First-principles data

wurtzite AlN, oxygen-oxygen pair (O(N)–O(N)), in its lowest form at each charge
functional: HSE
remark: not checked against measurements
ΔE_f (q = 0) at a hydrostatic volume change ΔV/V_0 = -1.5%: 100 meV
ΔE_f (q = 0) at a hydrostatic volume change ΔV/V_0 = +1.5%: -105 meV
ΔE_form (-2% biaxial strain, (001) plane, q = 0): 172 meV
ΔE_form (+2% biaxial strain, (001) plane, q = 0): -281 meV
strain-induced shift in formation energy for the lowest-energy defect orientation, uniaxial stress along [100], -1% strain, q = 0: -34 meV
strain-induced shift in formation energy for the lowest-energy defect orientation, uniaxial stress along [100], +1% strain, q = 0: -132 meV

4H-SiC (P63mc), Rh on Si's site, in its lowest form at each charge
functional: HSE
remark: not checked against measurements
ΔE_f (q = +1, E_F = E_VBM) at a hydrostatic volume change ΔV/V_0 = -1.5%: 91 meV
ΔE_f (q = +1, E_F = E_VBM) at a hydrostatic volume change ΔV/V_0 = +1.5%: -87 meV
ΔE_form (-2% biaxial strain, (001) plane, q = +1, E_F at VBM): 292 meV
ΔE_form (+2% biaxial strain, (001) plane, q = +1, E_F at VBM): -117 meV
strain-induced shift in formation energy for the lowest-energy defect orientation, uniaxial stress along [100], -1% strain, q = +1, E_F = E_VBM: 108 meV
strain-induced shift in formation energy for the lowest-energy defect orientation, uniaxial stress along [100], +1% strain, q = +1, E_F = E_VBM: -7 meV